crystal, symmetry, system, method, remark, result
Ti2STe3, Pm, -, HSE06+D3(BJ), -, calculated band gap 0.00 eV
orthorhombic Ge4 Ni1 Pt4 Ru1, "Amm2, #38", "neutral platinum-site vacancy (V_{Pt}) (site 2 of 2), 30 atoms/cell", r2SCAN+rVV10, -, D(E) averaged from about 0.4 eV below to about 0.4 eV above EF 0.448 states/eV per atom
tetragonal ordered Ba₀.₂₅Ca₀.₇₅Se, "P4/mmm, #123", "(1 1 0) surface, d_slab = 12.2 Å", hybrid DFT (HSE06), -, calculated band gap 2.93 eV
trigonal Ag2 Au7, "P-31m, #162", "neutral argon interstitial defect (Arᵢ), 27-site supercell, μ_Au at the Au-rich limit", N12, doubtful: it includes the strain energy of another functional's geometry, formation enthalpy 8.49 eV
hexagonal Cu2 Rh3 Y1, "P6/mmm, #191", "hafnium replacing yttrium (Hf_{Y}), 1-in-6 replacement", DFT-PBEsol, -, D(E) averaged from about 0.4 eV below to about 0.4 eV above EF 0.930 states/eV per atom
As1 Ge1 Y2, -, "(010) film, approximately 11 Å thick, indexed in the ordered unit cell, with Lu on the outermost Y sites", hybrid DFT (HSE06), -, D(E) averaged from about 0.2 eV below to about 0.2 eV above EF 0.262 states/eV per atom
tetragonal Hf2 Ni9 Sn1, "P4/mmm, #123", "neutral nickel-site vacancy (V_{Ni}) (site 1 of 4), 48-atom host supercell, chemical potentials taken from the elemental phases", DFT (r2SCAN), -, formation enthalpy 0.99 eV
tetragonal Cr1 Ru1 Ta6, "I4/mmm, #139", "(1 0 0) surface, d_slab = 8.9 Å", r2SCAN+rVV10, -, surface energy γ 3.17 J m⁻²